Calculated properties

An In atom (in C2H6In; bonded to 2 C, and to F of the surface) of reacted InMe3 (split into C2H6FIn (with F from the slab, with no bond to the surface) and CH3 (on Si)) on Si(100)-(2×1), with one F on each dimer atom (coverage 0.85 per nm²) was studied in r2SCAN ΔSCF on r2SCAN+rVV10 geometries (remark: its lab check passed, but had no case like this; its calibration, in a metal, may not carry over; other products may be lower), where its BE(In 3d5/2) relative to E_vac of the surface prior to adsorption (single-line experimental calibration) equals 451.18 eV.
A Sn atom occupying a Ga lattice site (Sn_Ga) in GaP (charge state +1) was studied in HSE06, where its d_Sn–P (4 nearest P) equals 2.49 Å and its Sn–P stretching force constant for the 4 nearest P neighbors equals 8.0 eV/Å².